bare W(110), reaction Ru(EtCp)2 → Ru(EtCp)* + EtCp* (Ru(EtCp)2 = bis(ethylcyclopentadienyl)ruthenium) at a full inhibitor layer of butanethiol (bound by BuSH → C4H9S* + ½ H2; 6.1 per nm²), less one molecule per cell,, 1.48 nm² cell, gas at 10 Pa by transition-state theory on optB88-vdW//r²SCAN+rVV10 (remark: not checked against measurements; a structure isn't fully relaxed; from a constrained structure, not a true saddle; the final products' energy is unknown; the reference layer relaxed to a lower form; with estimated vibrations) -> log10 of the net rate per site in s⁻¹, ignoring competing reactions (150 °C) -52.5, log10 of the net rate per site in s⁻¹, ignoring competing reactions (250 °C) -42.8, log10 of the net rate per site in s⁻¹, ignoring competing reactions (350 °C) -36.2
clean Cu(111), reaction [C2F3O2]* + Ru(tmm)(CO)3 → [C2F3O2]Ru(tmm)(CO)2* + CO (Ru(tmm)(CO)3 = tricarbonyl(trimethylenemethane)ruthenium) at a full inhibitor layer of CF3COOH (bound by CF3COOH → C2O2F3* + ½ H2; 6.1 per nm²), less one molecule per cell,, 1.48 nm² cell, gas at 10 Pa by transition-state theory on optB88-vdW//r²SCAN+rVV10 (remark: not checked against measurements; a higher saddle may lie on the way; no saddle was found; the products lie above the transition state; with estimated vibrations) -> log10 of the net rate per site in s⁻¹, ignoring competing reactions (150 °C) -19.7, log10 of the net rate per site in s⁻¹, ignoring competing reactions (250 °C) -16.1, log10 of the net rate per site in s⁻¹, ignoring competing reactions (350 °C) -13.6
wurtzite ZnO(0001) surface hydroxylated with 5.6 OH/nm² at bridging sites, reaction O-[C3H9Si]* + MoCl5 → O-MoCl4* + [C3H9Si]Cl at a full inhibitor layer of (dimethylamino)trimethylsilane (bound by SiMe3(NMe2) + H* → SiC3H9* + C2H7N; 2.8 per nm²), 1.44 nm² cell, gas at 10 Pa by transition-state theory on HSE06-D3(BJ)//r²SCAN+rVV10 (remark: not checked against measurements; a surface atom is drawn up, over an unknown barrier; from a constrained structure, not a true saddle; its electronic state is in doubt; may be too low, as electrons probably enter the slab's coarsely sampled conduction band; other bonds change too; the polar slab has an unscreened field; the top may be a constrained point on the way into the layer; with estimated vibrations) -> log10 of the net rate per site in s⁻¹, ignoring competing reactions (250 °C) -14.9, log10 of the net rate per site in s⁻¹, ignoring competing reactions (400 °C) -11.9, log10 of the net rate per site in s⁻¹, ignoring competing reactions (550 °C) -9.9
TiN(111), with a full layer of F in the places of the next N, reaction F* + MoO2Cl2 → MoO2FCl2* (bound by one of its O in the place of that F), 0.93 nm² cell by rev-vdW-DF2//r²SCAN+rVV10 (remark: r2SCAN+rVV10 missed its lab check on barriers; a higher saddle may lie on the way; the saddle may be that of another motion) -> transition-state energy (relative to the separated reactants) -0.06 eV
amorphous MoO3 with 4.1 OH per nm² (a model of molybdenum's native oxide), carrying the product of O-H* + MoO2(acac)2 → O-MoO2(acac)* + Hacac, reaction MoO2(acac)* + H2 → MoHO(OH)(acac)*, 1.46 nm² cell, gas at 10 Pa by transition-state theory on rev-vdW-DF2//r²SCAN+rVV10 (remark: not checked against measurements; a structure isn't fully relaxed; one patch of a glass that a learned potential made; the precursor's own reaction is doubtful; the product can fall back, so it assumes a further step that takes 1 s; with estimated vibrations) -> log10 of the net rate per site in s⁻¹, ignoring competing reactions (150 °C) -18.7, log10 of the net rate per site in s⁻¹, ignoring competing reactions (250 °C) -17.1, log10 of the net rate per site in s⁻¹, ignoring competing reactions (350 °C) -16.0, log10 of the net rate per site in s⁻¹, ignoring competing reactions (450 °C) -15.1
clean Ru(10-10), reaction Hf(NMe2)4 → C8H23HfN4* + H* (by C-H scission; Hf(NMe2)4 = tetrakis(dimethylamido)hafnium) at a full inhibitor layer of (dimethylamino)trimethylsilane (bound by SiMe3(NMe2) → SiC5H14N* + ½ H2; 2.2 per nm²), 0.92 nm² cell by r²SCAN+rVV10 (remark: not checked against measurements; r2SCAN+rVV10's magnetism here may be an artefact) -> reaction energy (from the separated reactants to the adsorbed products) -0.69 eV
amorphous WO3 with 4.1 OH/nm² (model of the native oxide on W), H2 adsorbed on a full inhibitor layer of 3-hexyne (bound by hexyne + H* → C6H11*; 2.7 per nm²), 1.46 nm² cell by r²SCAN+rVV10 (remark: this method missed its lab check on layers' densities and losses; one patch of a glass that a learned potential made) -> molecular adsorption energy (negative if bound) -0.07 eV
bare TaN(100), cubic phase, distorted, reaction hexyne → C6H9* + H* (by C-H scission, on the surface's metal atoms; hexyne = 3-hexyne), 1.54 nm² cell, gas at 10 Pa by transition-state theory on optB88-vdW//r²SCAN+rVV10 (remark: r2SCAN+rVV10 missed its lab check on sticking probabilities; a structure isn't fully relaxed; assumes that the H is carried off; its electronic state is in doubt; the ideal slab's distortion is peculiar to this cell) -> log10 of the net rate per site in s⁻¹, ignoring competing reactions (150 °C) -0.8, log10 of the net rate per site in s⁻¹, ignoring competing reactions (250 °C) 1.6, log10 of the net rate per site in s⁻¹, ignoring competing reactions (350 °C) 3.2, log10 of the net rate per site in s⁻¹, ignoring competing reactions (450 °C) 4.1
(101) surface of α-cristobalite SiO2 with 4.9 single Si-OH groups per nm², reaction Mo(PhEt)2 → Mo(PhEt)* + PhEt (Mo(PhEt)2 = bis(ethylbenzene)molybdenum), 1.63 nm² cell, gas at 10 Pa by transition-state theory on optB88-vdW//r²SCAN+rVV10 (remark: r2SCAN+rVV10 missed its lab check on sticking probabilities; a lower path may exist; the products lie above the transition state) -> log10 of the rate constant of the reaction from the adsorbed state in s⁻¹ (250 °C) -9.6
bare amorphous HfO2, reaction [C4H9S]* + Hf(NMe2)4 → NMe2* + [C4H9S]Hf(NMe2)3 (Hf(NMe2)4 = tetrakis(dimethylamido)hafnium) at a full inhibitor layer of butanethiol (bound by BuSH → C4H9S* + H*; 0.8 per nm²), 1.19 nm² cell, gas at 10 Pa by transition-state theory on r²SCAN+rVV10 (remark: not checked against measurements; in the adsorbed product the ligand only bridges to the surface; one patch of a glass that a learned potential made; with estimated vibrations) -> Arrhenius activation energy of desorption of the gaseous product (250 °C) 1.35 eV, log10 of the prefactor of desorption of the gaseous product in s⁻¹ (250 °C) 22.3, log10 of the rate constant of desorption of the gaseous product in s⁻¹ (250 °C) 9.3
clean Pt(111), reaction [C2H3O2]* + Ru(tmm)(CO)3 → [C2H3O2]Ru(tmm)(CO)2* + CO (Ru(tmm)(CO)3 = tricarbonyl(trimethylenemethane)ruthenium) at a full inhibitor layer of acetic acid (bound by AcOH → C2H3O2* + ½ H2; 7.2 per nm²), 1.67 nm² cell by rev-vdW-DF2//r²SCAN+rVV10 (remark: not checked against measurements) -> reaction energy (from the separated reactants to the adsorbed products) 1.19 eV, reaction energy (from the separated reactants to the separated products) 1.19 eV
pristine NiSi(010) in the Pnma setting, where b is the smallest lattice parameter, reaction Hf(NEtMe)4 → Hf(NEtMe)3* + NEtMe* (with further changes of bonds; Hf(NEtMe)4 = tetrakis(ethylmethylamido)hafnium), 2.26 nm² cell by RPBE//r²SCAN+rVV10 (remark: r2SCAN+rVV10 missed its lab check on barriers; other bonds change too; the saddle may be that of another motion; the slab has a lower form) -> activation barrier (from the adsorbed state) 1.01 eV, transition-state energy (relative to the separated reactants) 1.94 eV
Al2O3 (amorphous, bare surface), reaction HfCl4 → HfCl3* + Cl* at a full inhibitor layer of aniline (bound by aniline → C6H6N* + H*; 2.7 per nm²), less one molecule per cell,, 1.11 nm² cell, gas at 10 Pa by transition-state theory on optB88-vdW//r²SCAN+rVV10 (remark: not checked against measurements; one patch of a glass that a learned potential made; with estimated vibrations) -> Arrhenius activation energy of the reaction from the adsorbed state (250 °C) 1.02 eV, log10 of the rate constant of the reaction from the adsorbed state in s⁻¹ (250 °C) 3.3, log10 of the reverse rate constant in s⁻¹ (250 °C) 5.0, log10 of the forward rate per site in s⁻¹, ignoring the reverse reaction (250 °C) 3.2
amorphous Ta2O5 with 4.7 OH per nm², carrying the product of O-H* + Mo(PhEt)2 → O-Mo(PhEt)(PhEt·H)*, reaction Mo(PhEt)(PhEt·H)* + H2 → MoH(PhEt)(PhEt·H)* + H* (with that H on an atom that held the fragment), 1.27 nm² cell, gas at 10 Pa by transition-state theory on HSE06-D3(BJ)//r²SCAN+rVV10 (remark: not checked against measurements; a higher saddle may lie on the way; a lower path may exist; includes a rearrangement of the surface; its electronic state is in doubt; one patch of a glass that a learned potential made; the adsorbed and transition states count from slightly different forms of the surface; the precursor's own reaction is doubtful; the product can fall back, so it assumes a further step that takes 1 s; the reference surface isn't in its lowest form; the slab has a lower form; the surface rearranged as it relaxed; with estimated vibrations) -> log10 of the net rate per site in s⁻¹, ignoring competing reactions (150 °C) -19.6, log10 of the net rate per site in s⁻¹, ignoring competing reactions (250 °C) -17.5, log10 of the net rate per site in s⁻¹, ignoring competing reactions (350 °C) -16.1, log10 of the net rate per site in s⁻¹, ignoring competing reactions (450 °C) -15.1
clean Mo(110), reaction [CHO2]* + Mo(CO)6 → [CHO2]Mo(CO)5* + CO at a full inhibitor layer of HCOOH (bound by HCOOH → CHO2* + ½ H2; 7.2 per nm²), less one molecule per cell,, 1.54 nm² cell, gas at 10 Pa by transition-state theory on optB88-vdW//r²SCAN+rVV10 (remark: not checked against measurements; with estimated vibrations) -> log10 of the net rate per site in s⁻¹, ignoring competing reactions (150 °C) -12.3, log10 of the net rate per site in s⁻¹, ignoring competing reactions (250 °C) -10.7, log10 of the net rate per site in s⁻¹, ignoring competing reactions (350 °C) -9.5
w-CoO(0001) with a bridging OH density of 5.7 × 10¹⁴ cm⁻² (Co native oxide model), reaction Ru(tmm)(CO)3 → C7H5O3Ru* + H* (by C-H scission, and then H2O leaves to the gas; Ru(tmm)(CO)3 = tricarbonyl(trimethylenemethane)ruthenium) at a full inhibitor layer of ethanol (bound by EtOH + OH* → C2H5O* + H2O; 5.7 per nm²), less one molecule per cell,, 1.40 nm² cell by rev-vdW-DF2//r²SCAN+rVV10 (remark: not checked against measurements; other bonds change too; the inhibitors move aside, over an unknown barrier; this method nearly closes the oxide's gap) -> reaction energy (from the separated reactants to the adsorbed products) 1.08 eV, reaction energy (from the separated reactants to the separated products) 2.27 eV